Computed values

Within DFT (r2SCAN), Mn2AlGa2 in Cmmm, no. 65 is found to have a density of states within about 0.2 eV of the Fermi level of 0.454 states/eV per atom, a spin polarisation near the Fermi level of -24.00 % and a largest spin moment on one atom of 3.361 μB.